ordered Hf₀.₅Zr₀.₅O₂ (Pc), complex formed by a silicon dopant on a hafnium site and an oxygen vacancy, polar orthorhombic phase, Hf and Zr in alternate (001) planes, charge 0, at a 3-fold site of O, C1 symmetry | DFT-r2SCAN (remark: the structure may be metastable in r2SCAN) | average distance between the defect Si atom and 2 neighboring O atoms 1.702 Å | total spin moment m_spin 0 μB